When interstitial Zn in ZnO in P63mc is calculated with r2SCAN with HSE06 band edges (remark: further charges may be stable), the charge-state transition level (2+/+) referenced to the VBM is 2.31 eV, the charge-state transition level (2+/+) under the CBM is 0.13 eV, the charge-state transition level (+/0) referenced to the VBM is 2.41 eV and the donor ionization energy (+/0) is 0.03 eV.

We ran DFT-r2SCAN on the C4Sc2Zr3(101) surface in C2/m (C4Sc2Zr3-terminated, with C4Sc2Zr3 beneath) and found that its E_vac − E_F is 3.54 eV.